Task: estimate the DFT-r2SCAN result for substitutional nitrogen paired with interstitial hydrogen (N<sub>C</sub>–H<sub>i</sub>) in cubic diamond (C) (charge 0, C3v symmetry, atom: the defect's H, with 1 C and 1 N as neighbours).
Answer: largest principal self-force constant with all other atoms frozen 39.6 eV/Å², intermediate principal value of the onsite force-constant tensor Φ<sub>ii</sub> (all other atoms clamped) 6.70 eV/Å², on-site IFC (softest axis, other atoms fixed) 6.67 eV/Å² and harmonic zero-point energy difference (H minus D) 106 meV

Task: estimate the DFT-HSE06 result for boron incorporated on the silicon sublattice paired with an oxygen vacancy (BSi–VO) in α-quartz SiO<sub>2</sub> (space group P3<sub>2</sub>21, no. 154) (charge 0, spin 1/2, about C1 symmetry, nucleus: Si with 3 O at 1.62 to 1.63 Å, with the most spin).
Answer: net unpaired spin inside the atomic Voronoi polyhedron 0.702 electrons, site-projected net spin of s character (PAW sphere) 0.127 electrons, p-orbital spin population in the atom's PAW sphere 0.163 electrons and d-orbital spin population in the atom's PAW sphere 0.020 electrons

Task: estimate the DFT-PBEsol result for polar orthorhombic (Pca21) Hf0.5Zr0.5O2 with Ce on 6.25% of the cation sites ((111) film at +1% biaxial strain, one quasi-random Hf15Zr15Ce2O64 cell, uniform polarization reversal with the polar and spacer layers swapping roles) (remark: not checked against measurements; another path to the same state is lower).
Answer: barrier height for polarization switching 76.3 meV per formula unit

Q: What does LAK on r2SCAN geometries give for an O atom (bonded to 3 In and 1 Zn; 3.81 Å from the defect) at an O vacancy (charge +2; the missing O was bonded to 3 In and 1 Zn; nearest metals Zn at 2.1 Å, In at 2.2 Å, In at 2.5 Å, In at 2.7 Å and Zn at 3.4 Å) in non-crystalline In-Zn oxide of metal composition In:Zn = 1:1 (remark: such values missed their lab check; a learned potential made the glass)?
A: The ¹⁷O NMR quadrupolar coupling parameter C_Q is -1.98 MHz.

Task: estimate the r2SCAN ΔSCF result for an O atom (bonded to 1 Ti at 1.94 Å and 2 Hf at 2.02 to 2.29 Å; 5.2 Å from the defect's centre; 2.0 Å into the monoclinic HfO2(010) from the electrode's outer plane) at an O vacancy (4.3 Å into the monoclinic HfO2(010) from the electrode's outer plane) in a stack of metal-insulator-metal stack of monoclinic (010) HfO<sub>2</sub> with (001) TiN electrodes and an additional oxygen dose of 3.7 × 10¹⁴ atoms/cm² (remark: atoms' shifts narrowly missed their lab check; one small model of the interface; includes a wider rearrangement of the stack).
Answer: XPS binding-energy shift of O 1s from the same atom's defect-free value 0.40 eV

Task: estimate the ωB97M-V/C-PCM//B3LYP-D4 result for the aqueous cleavage of the Si-N bond of Si(NH2)3-NHSiH3 (a cluster model of silicon nitride) by acetic acid (associative pathway, 3 additional explicit waters, etchant concentration 1 mol/L) (remark: this method missed its lab check; in ωB97M-V/SMD it lies below a neighboring minimum, so is no barrier from that side).
Answer: fourth transition-state free energy with respect to infinitely separated reactants (hydrogen transfer, 25 °C) 44.5 kJ/mol and ΔG (separated reactants → TS5, H transfer, T = 25 °C) 43.7 kJ/mol

Task: estimate the PBEsol (partly with r2SCAN force constants) + T-matrix and Boltzmann transport result for Na on Si's site in β-Si3N4 (space group P63/m) (charge -3, no free-carrier scattering, 1e20 defects/cm³, averaged over directions) (remark: the same calculation in r2SCAN missed its lab check on dopants that give free carriers; the defect's scattering is probably a little low; this method makes the pure crystal's conductivity far too high).
Answer: κ<sub>L</sub> (300 K, defect IFC perturbation only) 49.7 W/(m K)

Task: estimate the ωB97M(2)//PBE0-D3(BJ) result for the gas-phase reaction GaH2(OtBu) → GaH + tBuOH (remark: not checked against measurements).
Answer: ΔH(298 K) of reaction 130.9 kJ/mol

Task: estimate the transition-state theory on r2SCAN+rVV10 result for the etch step *MoO2 + *F → MoO2F(g) (the Mo is an adatom, and takes F from the terrace) on Mo(110) with 0.9 F per nm² on its terrace (1.12 nm² cell) (remark: not checked against measurements; the products lie above the transition state).
Answer: log10 of the rate constant for crossing the barrier (in s⁻¹) at 25 °C 2.8, log10 of the rate constant for crossing the barrier (in s⁻¹) at 250 °C 7.1 and log10 of the rate constant for crossing the barrier (in s⁻¹) at 600 °C 9.4

Task: estimate the r2SCAN ΔSCF on r2SCAN+rVV10 geometries result for a Si atom (bonded to 2 N and 2 C) of intact adsorbed SiMe2(NMe2)2 on hydroxyl-covered monoclinic HfO<sub>2</sub>(-111) with OH densities of 2.3 nm⁻² (terminal) and 2.3 nm⁻² (bridging) (coverage = 0.76/nm2) (remark: its lab check passed, but had no case like this).
Answer: Si 2p3/2 core-electron binding energy (CEBE) from the adsorbate-free substrate's vacuum level on a scale anchored to one measured line 106.26 eV

Q: What does DFT-PBEsol give for layered hexagonal (held flat) AlN with Sc on 33.3% of the cation sites, with the dopants confined to every second basal plane (stress-free, Al32Sc16N48 cell)?
A: The unit-cell edge length a is 3.442 Å and the c-axis length is 4.273 Å.

Q: What does DFT-HSE06 give for interstitial zinc (Zn<sub>i</sub>) in In<sub>3</sub>AlAs<sub>4</sub> (space group P-43m, no. 215) (atomically ordered alloy) (remark: a further charge may be stable; a lower state may be missing; this method missed its lab check)?
A: The maximum stable charge state, q<sub>max</sub> is 2 e and the lowest stable net charge is 0.00 e.